Computed values

Within r2SCAN, Ti at the Σ3 symmetric tilt boundary with (112) boundary plane and [1-10] tilt axis in fcc Al (on an Al site at a distance of 3.7 Å from the grain boundary plane, 1 solute atom per 0.78 nm² of boundary) (remark: this method missed its lab check; may depend on the cell's size) is found to have a solute segregation energy, referenced to a substitutional site in bulk Al (negative values favour segregation) of 0.07 eV.

the gas-phase reaction MoCl5 + SiF(OSiH3)3 → MoCl4F + SiCl(OSiH3)3 (second reactant: a molecular model of a fluoride; surface modeled: silica) was studied in PW6B95-D3(BJ)//ωB97X-D3(BJ) (remark: not checked against measurements), where its heat of reaction ΔH at 298 K equals 44.9 kJ mol⁻¹.

An O atom (bonded to 1 Ga and 3 Zn; 3.64 Å from the defect) at an O vacancy (charge 0; the missing O was bonded to 1 Ga and 2 Zn; nearest metals Zn at 1.7 Å, Ga at 1.9 Å, Zn at 2.5 Å, Zn at 3.3 Å and Ga at 3.8 Å) in amorphous InGaZnO4 of low density (5.53 g/cm³) was studied in HSE06 on r2SCAN geometries (remark: such values missed their lab check; a learned potential made the glass; it may ionize in a larger cell), where its oxygen-17 quadrupolar coupling C_Q equals 2.17 MHz.

A nearest-neighbor V_O–V_O pair in sinoite (disilicon dinitride oxide) (lowest formation energy configuration for each q) was studied in HSE06 (remark: not checked against measurements), where its (0/−) level relative to the valence band maximum equals 5.19 eV, its ∂(ε(0/-1) − E_VBM)/∂P equals 22 meV/GPa and its pressure coefficient of the energy separation from the (0/-1) level up to the CBM equals 36 meV/GPa.

Within RPBE, Cd at the [1-210](10-12) STGB in hcp Ti (tilt axis [1-210], boundary plane (10-12)) (one segregated atom for every 0.81 nm² of boundary) (remark: only its sign in r2SCAN was checked against measurements; the host has moments that may be an artifact) is found to have a solute-induced change in the work of separation per solute atom in the Rice-Wang model, lowest-energy site on either fracture surface (negative = embrittling) of -0.90 eV.

Within PBEsol with a finer k-mesh on r2SCAN+rVV10 geometries, a shorted capacitor of polar (Pca21) ZrO2 (001) between Ta(110) electrodes (8 cation planes thick, bcc Ta strained to fit the film, abrupt single-domain model, polarization counted from cubic fluorite) (remark: the same calculation in r2SCAN+rVV10 missed its lab check; includes any change in the interface's bonding) is found to have an electron barrier with polarization pointing away from the electrode minus that with it pointing toward the electrode of -0.16 eV.

An O atom (bonded to 1 Ga and 2 Zn; 3.46 Å from the defect) at interstitial H (charge -1; as a hydroxyl; nearest metals Zn at 2.4 Å, Ga at 2.5 Å, Zn at 3.0 Å, In at 3.2 Å and Ga at 3.3 Å) in amorphous 4:2:3 indium-gallium-zinc oxide was studied in r2SCAN (remark: not checked against measurements; a learned potential made the glass; it may ionize in a larger cell; metals trap two of the electrons, and in HSE06 such forms are almost never as stable as charge +1; includes a lasting rearrangement of the glass; without the cell's charged background, about 0.2 eV higher per unit of positive charge; with the core hole its sign may differ), where its O 1s binding energy shift in the initial-state approximation, relative to the O mean in the pristine film equals -0.17 eV and its initial-state O 1s core-level binding energy shift relative to the same atom in the defect-free structure equals 0.44 eV.

wurtzite Al0.67Sc0.33N with B on 16.7% of the cation sites ((0001) film at -2% biaxial strain, one quasi-random Al24Sc16B8N48 cell) was studied in r2SCAN+rVV10, where its Bader charge of Al (average) equals 2.49 e, its Bader charge of Sc (average) equals 1.88 e, its Bader charge of B (average) equals 2.24 e and its Bader charge of N (average) equals -2.25 e.

One Ar atom in non-crystalline GeS2 (at one cell's limiting aperture, a ring window of 9 Ge and 9 S atoms, centered 2.43 Å from the closest atom of the undeformed glass, nearest contact Ar–S 3.12 Å) was studied in transition-state theory on r2SCAN+rVV10 (remark: not checked against measurements; a learned potential made the glass; the top is approximate, as no saddle converged; uncertain by an order of magnitude or more; a real film may be far more permeable), where its log_10 of the 25 °C dilute-gas permeability through that cell, expressed in mol s⁻¹ m⁻¹ Pa⁻¹ equals -19.4, its log_10 of the 200 °C dilute-gas permeability through that cell, expressed in mol s⁻¹ m⁻¹ Pa⁻¹ equals -17.2 and its log_10 of the 400 °C dilute-gas permeability through that cell, expressed in mol s⁻¹ m⁻¹ Pa⁻¹ equals -16.1.

Within optB88-vdW//r2SCAN+rVV10, the reaction [C3H7Cl2Si]* + HfCp(NMe2)3 → NMe2* + [C3H7Cl2Si]Hf(C5H5)(NMe2)2* (HfCp(NMe2)3 = (cyclopentadienyl)tris(dimethylamido)hafnium) at a full inhibitor layer of trichloro(propyl)silane (bound by Si(nPr)Cl3 → SiC3H7Cl2* + Cl*; 2.0 per nm²) on Cu(111) (clean surface) (simulation cell cross-section 1.48 nm²) (remark: not checked against measurements; a product has no bond to the surface, and might desorb; other bonds change too) is found to have an E(adsorbed products) − E(separated reactants) of -0.72 eV.

Within DD-PBE0, Cl on O's site in amorphous Ga-Zn oxide (Ga:Zn = 1:2) (at an O site originally bonded to Zn at 1.90 Å, Zn at 1.92 Å, Zn at 1.95 Å, Zn at 2.04 Å) (remark: a learned potential made the glass; not checked against measurements; one site in one model; includes a lasting rearrangement of the glass) is found to have a (+/−) level's depth below the conduction band minimum of 0.05 eV.

Within PBEsol, polar orthorhombic (Pca21) ZrO2 with Ce on 6.25% of the cation sites ((111) film at +2% biaxial strain, one quasi-random Zr30Ce2O64 cell, uniform polarization reversal with the polar and spacer layers swapping roles) (remark: the same calculation in r2SCAN+rVV10 missed its lab check; real films switch at far lower fields) is found to have a theoretical intrinsic coercivity from the steepest slope of the polarization-reversal path, forward of 6.0 MV/cm and an intrinsic coercive field from the maximum slope of the switching path, backward of 6.0 MV/cm.